Calculated properties

When CuAu2InO6 [C2/c] is calculated with r²SCAN+U+rVV10, the ⟨q_Bader⟩(Cu) is 1.27 e, the ⟨q_Bader⟩(Au) is 1.22 e, the ⟨q_Bader⟩(In) is 1.97 e and the ⟨q_Bader⟩(O) is -0.95 e.
We ran r²SCAN on CrN [P63/mmc] and found that its elastic tensor component C11 is 474 GPa, its elastic tensor component C12 is 115 GPa, its elastic tensor component C13 is 112 GPa, its elastic tensor component C33 is 704 GPa and its elastic tensor component C44 is 156 GPa.